compound & symmetry & case & functional & remark & result \\
\hline
In6ReO12 & R-3 & - & r²SCAN & the magnetic order is undecided & site magnetic moment (max.) 0.44 μB; saturation magnetisation μ_0M_s 0.05 T; FM stabilisation energy against the most favourable competing order -1 meV per magnetic atom \\
pyrite-type NiSe2 & - & temperature: 300 & r²SCAN & without scattering by spins & phonon thermal conductivity κph in the direction where it is highest, from the Boltzmann equation with r2SCAN at 300 K 9.23 W/m-K; isotope-pure κph at T = 300 K, averaged over directions (BTE, r2SCAN) 10.04 W/m-K; lattice thermal conductivity κa at 300 K from r2SCAN BTE calculations 9.23 W/m-K; phonon thermal conductivity along b at 300 K from r²SCAN Boltzmann transport calculations 9.23 W/m-K; lattice thermal conductivity along the c axis at 300 K (BTE, r2SCAN) 9.23 W/m-K \\
Ru2BeSi & Fm-3m & spin-orbit: if heavy & r²SCAN with the coupling to phonons & - & γ (r2SCAN, with SOC correction if any) 8.59 mJ/(mol K²) \\
B2 NiGa & Pm-3m & - & GGA-PBEsol & - & magnetization M 0.0 μB per atom \\
Ba3GaN3HF & P-1 & gap: G0W0, wavelength: 193, period: 100, width: 30, height: 150 & r²SCAN with the gap of G₀W₀@r²SCAN, with independent particles & - & real part of the film's complex refractive index at 193 nm 2.22; optical constant k of the film at 193 nm 1.13 \\
Sc2PdAg & Fm-3m & - & GGA-PBEsol & - & density 6.89 g cm⁻³; electronic DOS g(EF) 0.79 per eV per atom \\
Sr2LaAlGe2O9 & C2/c & - & a photodiode's simulation (drift-diffusion, with HSE06's gap and AMSET on r²SCAN's bands) & for evenly absorbed light, since the calculation absorbs none & PD bandwidth 0.05 GHz; saturation photocurrent density 11.6 A/cm² \\
Zn2TiO4 & P4122 & (110) surface & r²SCAN & - & surface energy γ 1.1 J m-2 \\
CrMoSe2S2 & P-6m2 & - & r²SCAN+rVV10 & - & heat of formation -0.8 eV per atom \\
ordered PtSn0.25Ge0.75Te & R3 & (10-11) surface & r²SCAN+rVV10 & - & surface energy γ 1.0 J m-2 \\
FeTi2NbO8 & C2/m & - & r²SCAN+U & - & frequency of the softest optical mode at the Brillouin-zone center -94 1/cm \\
Ca2Ni3O8 & C2/m & - & r²SCAN+U+rVV10 & - & bulk modulus B 151 GPa \\